Computed values

Calculations on the gas-phase reaction TaF4Br → TaF3Br + F with a collision-limit estimate on CCSD(T)//PBE0-D3(BJ) (remark: not checked against measurements) yield an upper bound on log10(k∞/s⁻¹) at 200 °C of -45.2, an upper bound on log10(k∞/s⁻¹) at 300 °C of -34.2 and an upper bound on log10(k∞/s⁻¹) at 400 °C of -26.5.

With a collision-limit estimate on ωB97M-V//PBE0-D3(BJ), we obtain for the gas-phase reaction SiF3(Me-amd) → SiF3 + Me-amd (Me-amd: N,N'-dimethylacetamidinato) (remark: not checked against measurements) an upper bound on log10(k∞/s⁻¹) at 200 °C of -31.4, an upper bound on log10(k∞/s⁻¹) at 300 °C of -22.5 and an upper bound on log10(k∞/s⁻¹) at 400 °C of -16.2.

Calculations on the gas-phase reaction TiCl3(OMe) → TiCl2(OMe) + Cl with a collision-limit estimate on r2SCAN-D4//PBE0-D3(BJ) (remark: not checked against measurements) yield an upper bound on log10(k∞/s⁻¹) at 200 °C of -27.9, an upper bound on log10(k∞/s⁻¹) at 300 °C of -19.9 and an upper bound on log10(k∞/s⁻¹) at 400 °C of -14.2.

Calculations on the gas-phase reaction ScCp2(SH) → ScCp2 + SH with a collision-limit estimate on ωB97M-V//PBE0-D3(BJ) (remark: not checked against measurements) yield an upper bound on log10(k∞/s⁻¹) at 200 °C of -22.7, an upper bound on log10(k∞/s⁻¹) at 300 °C of -15.6 and an upper bound on log10(k∞/s⁻¹) at 400 °C of -10.6.

Calculations on the gas-phase reaction ScCl2(OMe) → ScCl2 + OMe with a collision-limit estimate on CCSD(T)//PBE0-D3(BJ) (remark: not checked against measurements) yield an upper bound on log10(k∞/s⁻¹) at 200 °C of -38.0, an upper bound on log10(k∞/s⁻¹) at 300 °C of -28.3 and an upper bound on log10(k∞/s⁻¹) at 400 °C of -21.5.

With a collision-limit estimate on ωB97M-V//PBE0-D3(BJ), we obtain for the gas-phase reaction SnH3(OH) → SnH2(OH) + H (remark: not checked against measurements) an upper bound on log10(k∞/s⁻¹) at 200 °C of -17.4, an upper bound on log10(k∞/s⁻¹) at 300 °C of -11.4 and an upper bound on log10(k∞/s⁻¹) at 400 °C of -7.2.

Calculations on the gas-phase reaction [GaH2(OMe)]2 → 2 GaH2(OMe) with a collision-limit estimate on ωB97M-V//PBE0-D3(BJ) (remark: not checked against measurements) yield an upper bound on log10(k∞/s⁻¹) at 200 °C of -1.3, an upper bound on log10(k∞/s⁻¹) at 300 °C of 2.3 and an upper bound on log10(k∞/s⁻¹) at 400 °C of 4.8.

Calculations on the gas-phase reaction SeMe(OiPr) → SeMe + OiPr with a collision-limit estimate on CCSD(T)//PBE0-D3(BJ) (remark: not checked against measurements) yield an upper bound on log10(k∞/s⁻¹) at 200 °C of -7.0, an upper bound on log10(k∞/s⁻¹) at 300 °C of -2.6 and an upper bound on log10(k∞/s⁻¹) at 400 °C of 0.6.

Calculations on the gas-phase reaction TiF3Cl → TiF2Cl + F with a collision-limit estimate on ωB97M-V//PBE0-D3(BJ) (remark: not checked against measurements) yield an upper bound on log10(k∞/s⁻¹) at 200 °C of -40.5, an upper bound on log10(k∞/s⁻¹) at 300 °C of -30.3 and an upper bound on log10(k∞/s⁻¹) at 400 °C of -23.2.

Calculations on the gas-phase reaction Sn(OiPr)4 → Sn(OiPr)3 + OiPr with a collision-limit estimate on ωB97M(2)//PBE0-D3(BJ) (remark: not checked against measurements) yield an upper bound on log10(k∞/s⁻¹) at 200 °C of -15.8, an upper bound on log10(k∞/s⁻¹) at 300 °C of -9.4 and an upper bound on log10(k∞/s⁻¹) at 400 °C of -4.9.

With a collision-limit estimate on PBE0-D3(BJ), we obtain for the gas-phase reaction Ir(MeCp)(C2H4)2 → Ir(MeCp)(C2H4) + C2H4 (remark: not checked against measurements) an upper bound on log10(k∞/s⁻¹) at 200 °C of -3.8, an upper bound on log10(k∞/s⁻¹) at 300 °C of 0.1 and an upper bound on log10(k∞/s⁻¹) at 400 °C of 2.9.

With a collision-limit estimate on r2SCAN-D4//PBE0-D3(BJ), we obtain for the gas-phase reaction MgCl(hmds) → MgCl + hmds (hmds: bis(trimethylsilyl)amido) (remark: not checked against measurements) an upper bound on log10(k∞/s⁻¹) at 200 °C of -22.5, an upper bound on log10(k∞/s⁻¹) at 300 °C of -15.3 and an upper bound on log10(k∞/s⁻¹) at 400 °C of -10.3.

With a collision-limit estimate on PBE0-D3(BJ), we obtain for the gas-phase reaction TiCl3(NHMe) → TiCl3 + NHMe (remark: not checked against measurements) an upper bound on log10(k∞/s⁻¹) at 200 °C of -14.8, an upper bound on log10(k∞/s⁻¹) at 300 °C of -9.0 and an upper bound on log10(k∞/s⁻¹) at 400 °C of -4.9.

With a collision-limit estimate on PBE0-D3(BJ), we obtain for the gas-phase reaction RuCpEt(CO)2 → RuCp(CO)2 + Et (remark: not checked against measurements) an upper bound on log10(k∞/s⁻¹) at 200 °C of -3.1, an upper bound on log10(k∞/s⁻¹) at 300 °C of 1.0 and an upper bound on log10(k∞/s⁻¹) at 400 °C of 3.8.

With a collision-limit estimate on PBE0-D3(BJ), we obtain for the gas-phase reaction InMe2Et → InMe2 + Et (remark: not checked against measurements) an upper bound on log10(k∞/s⁻¹) at 200 °C of -6.7, an upper bound on log10(k∞/s⁻¹) at 300 °C of -2.2 and an upper bound on log10(k∞/s⁻¹) at 400 °C of 0.9.

Calculations on the gas-phase reaction Fe(CO)4(OH2) → Fe(CO)4 + H2O with a collision-limit estimate on ωB97M-V//PBE0-D3(BJ) (remark: not checked against measurements; unsure, as CCSD(T) disagrees; a ground state's spin is unsure; at the collision or kT/h limit) yield an upper bound on log10(k∞/s⁻¹) at 200 °C of 13.0, an upper bound on log10(k∞/s⁻¹) at 300 °C of 13.1 and an upper bound on log10(k∞/s⁻¹) at 400 °C of 13.1.

With a collision-limit estimate on ωB97M(2)//PBE0-D3(BJ), we obtain for the gas-phase reaction Sr(nacnac)2 → Sr(nacnac) + nacnac (nacnac: N,N'-dimethyl-2,4-pentanediiminato) (remark: not checked against measurements) an upper bound on log10(k∞/s⁻¹) at 200 °C of -22.1, an upper bound on log10(k∞/s⁻¹) at 300 °C of -14.7 and an upper bound on log10(k∞/s⁻¹) at 400 °C of -9.4.

Calculations on the gas-phase reaction Pt(CO)3(NMe3) → Pt(CO)2(NMe3) + CO with a collision-limit estimate on r2SCAN-D4//PBE0-D3(BJ) (remark: not checked against measurements) yield an upper bound on log10(k∞/s⁻¹) at 200 °C of 8.9, an upper bound on log10(k∞/s⁻¹) at 300 °C of 10.6 and an upper bound on log10(k∞/s⁻¹) at 400 °C of 11.7.

With a collision-limit estimate on ωB97M(2)//PBE0-D3(BJ), we obtain for the gas-phase reaction TiCl3Br → TiCl2Br + Cl (remark: not checked against measurements) an upper bound on log10(k∞/s⁻¹) at 200 °C of -24.5, an upper bound on log10(k∞/s⁻¹) at 300 °C of -17.2 and an upper bound on log10(k∞/s⁻¹) at 400 °C of -12.1.

Calculations on the gas-phase reaction Ge(CF3)Cl3 → Ge(CF3)Cl2 + Cl with a collision-limit estimate on PBE0-D3(BJ) (remark: not checked against measurements) yield an upper bound on log10(k∞/s⁻¹) at 200 °C of -23.6, an upper bound on log10(k∞/s⁻¹) at 300 °C of -16.4 and an upper bound on log10(k∞/s⁻¹) at 400 °C of -11.3.

With a collision-limit estimate on ωB97M-V//PBE0-D3(BJ), we obtain for the gas-phase reaction Cr(nacnac)3 → Cr(nacnac)2 + nacnac (nacnac: N,N'-dimethyl-2,4-pentanediiminato) (remark: not checked against measurements) an upper bound on log10(k∞/s⁻¹) at 200 °C of -9.7, an upper bound on log10(k∞/s⁻¹) at 300 °C of -4.0 and an upper bound on log10(k∞/s⁻¹) at 400 °C of 0.0.

With a collision-limit estimate on PBE0-D3(BJ), we obtain for the gas-phase reaction GeMe3(nPr) → GeMe3 + nPr (remark: not checked against measurements) an upper bound on log10(k∞/s⁻¹) at 200 °C of -14.5, an upper bound on log10(k∞/s⁻¹) at 300 °C of -8.4 and an upper bound on log10(k∞/s⁻¹) at 400 °C of -4.2.

With a collision-limit estimate on r2SCAN-D4//PBE0-D3(BJ), we obtain for the gas-phase reaction Si(NMe2)2(OH)2 → Si(NMe2)(OH)2 + NMe2 (remark: not checked against measurements) an upper bound on log10(k∞/s⁻¹) at 200 °C of -21.8, an upper bound on log10(k∞/s⁻¹) at 300 °C of -14.5 and an upper bound on log10(k∞/s⁻¹) at 400 °C of -9.4.

With a collision-limit estimate on ωB97M(2)//PBE0-D3(BJ), we obtain for the gas-phase reaction Ga(CF3)3 → Ga(CF3)2 + CF3 (remark: not checked against measurements) an upper bound on log10(k∞/s⁻¹) at 200 °C of -12.4, an upper bound on log10(k∞/s⁻¹) at 300 °C of -6.7 and an upper bound on log10(k∞/s⁻¹) at 400 °C of -2.8.

With a collision-limit estimate on ωB97M(2)//PBE0-D3(BJ), we obtain for the gas-phase reaction GaH2(OiPr) → GaH(OiPr) + H (remark: not checked against measurements) an upper bound on log10(k∞/s⁻¹) at 200 °C of -20.4, an upper bound on log10(k∞/s⁻¹) at 300 °C of -13.9 and an upper bound on log10(k∞/s⁻¹) at 400 °C of -9.4.

With a collision-limit estimate on CCSD(T)//PBE0-D3(BJ), we obtain for the gas-phase reaction Si(NC4H8)(OMe)3 → Si(OMe)3 + NC4H8 (NC4H8: pyrrolidino) (remark: not checked against measurements) an upper bound on log10(k∞/s⁻¹) at 200 °C of -27.2, an upper bound on log10(k∞/s⁻¹) at 300 °C of -18.9 and an upper bound on log10(k∞/s⁻¹) at 400 °C of -13.1.

With a collision-limit estimate on CCSD(T)//PBE0-D3(BJ), we obtain for the gas-phase reaction BF(OH)2 → BF(OH) + OH (remark: not checked against measurements) an upper bound on log10(k∞/s⁻¹) at 200 °C of -49.7, an upper bound on log10(k∞/s⁻¹) at 300 °C of -37.8 and an upper bound on log10(k∞/s⁻¹) at 400 °C of -29.4.

With a collision-limit estimate on PBE0-D3(BJ), we obtain for the gas-phase reaction ZrCl3(OCH2CF3) → ZrCl3 + OCH2CF3 (remark: not checked against measurements) an upper bound on log10(k∞/s⁻¹) at 200 °C of -32.3, an upper bound on log10(k∞/s⁻¹) at 300 °C of -23.3 and an upper bound on log10(k∞/s⁻¹) at 400 °C of -16.9.

Calculations on the gas-phase reaction HfCl3(acac) → HfCl2(acac) + Cl (acac: acetylacetonato) with a collision-limit estimate on ωB97M(2)//PBE0-D3(BJ) (remark: not checked against measurements) yield an upper bound on log10(k∞/s⁻¹) at 200 °C of -30.9, an upper bound on log10(k∞/s⁻¹) at 300 °C of -22.6 and an upper bound on log10(k∞/s⁻¹) at 400 °C of -16.8.

Calculations on the gas-phase reaction GaMe(OH)2 → GaMe(OH) + OH with a collision-limit estimate on CCSD(T)//PBE0-D3(BJ) (remark: not checked against measurements) yield an upper bound on log10(k∞/s⁻¹) at 200 °C of -30.8, an upper bound on log10(k∞/s⁻¹) at 300 °C of -22.2 and an upper bound on log10(k∞/s⁻¹) at 400 °C of -16.2.

With a collision-limit estimate on r2SCAN-D4//PBE0-D3(BJ), we obtain for the gas-phase reaction MoCl5(NCMe) → MoCl5 + MeCN (NCMe: acetonitrile) (remark: not checked against measurements) an upper bound on log10(k∞/s⁻¹) at 200 °C of 10.8, an upper bound on log10(k∞/s⁻¹) at 300 °C of 12.0 and an upper bound on log10(k∞/s⁻¹) at 400 °C of 12.9.

With a collision-limit estimate on ωB97M-V//PBE0-D3(BJ), we obtain for the gas-phase reaction AsEt3 → AsEt2 + Et (remark: not checked against measurements) an upper bound on log10(k∞/s⁻¹) at 200 °C of -8.4, an upper bound on log10(k∞/s⁻¹) at 300 °C of -3.4 and an upper bound on log10(k∞/s⁻¹) at 400 °C of 0.1.